Simulation summary

r2SCAN+U, harmonic run on Ba2CoSbO6 in P-6m2 finished: lowest optical phonon frequency at Γ from r2SCAN+U (negative if imaginary) = 62 1/cm, r2SCAN+U wavenumber of the highest optical mode at Γ excluding the non-analytical term = 774 1/cm, r2SCAN+U frequency of the lowest cell-doubling zone-boundary phonon (imaginary modes listed as negative) = 40 1/cm, frequency of the most unstable phonon mode from r²SCAN+U (negative, or 0 if all modes are stable) = 0 1/cm, highest r2SCAN+U phonon frequency = 774 1/cm, average vibrational frequency from r2SCAN with a Hubbard U correction = 324 1/cm
harmonic phonons (r2SCAN+U+rVV10, with PBEsol+U's Born charges) run on Fe9Si12B3O40NH8 in P1 finished: lowest optical phonon frequency at Γ from r2SCAN+U (negative if imaginary) = 37 1/cm, r2SCAN+U wavenumber of the highest optical mode at Γ excluding the non-analytical term = 3831 1/cm, r2SCAN+U frequency of the lowest cell-doubling zone-boundary phonon (imaginary modes listed as negative) = 6 1/cm, frequency of the most unstable phonon mode from r²SCAN+U (negative, or 0 if all modes are stable) = 0 1/cm, highest r2SCAN+U phonon frequency = 3831 1/cm, average vibrational frequency from r2SCAN with a Hubbard U correction = 628 1/cm
harmonic phonons (r2SCAN+U+rVV10, with PBEsol+U's Born charges) run on CoTeO3 (cobalt(II) tellurite) in R-3 finished: lowest optical phonon frequency at Γ from r2SCAN+U (negative if imaginary) = 110 1/cm, r2SCAN+U wavenumber of the highest optical mode at Γ excluding the non-analytical term = 752 1/cm, r2SCAN+U frequency of the lowest cell-doubling zone-boundary phonon (imaginary modes listed as negative) = 32 1/cm, frequency of the most unstable phonon mode from r²SCAN+U (negative, or 0 if all modes are stable) = 0 1/cm, highest r2SCAN+U phonon frequency = 757 1/cm, average vibrational frequency from r2SCAN with a Hubbard U correction = 331 1/cm